With PW91, we obtain for ZrHf3O8 [P-42m] (biaxially strained by +0.5% in the (001) plane) a CBM effective mass of 0.87 m_0.
Calculations on Sc2Ge2S5 [P-3m1] with optB88-vdW (remark: doubtful) yield a CBM effective mass of 1.50 m_0.
With DFT (PBEsol), we obtain for TaN (tantalum mononitride) [I41md] (biaxially strained by +2% in the (001) plane) (remark: doubtful) a CBM effective mass of 0.30 m_0.
With DFT (PBEsol), we obtain for Ba2AlNbO6 (barium aluminum niobate) [P4/mmm] (remark: doubtful: the gap is so narrow that the bands may be inverted) a CBM effective mass of 0.40 m_0.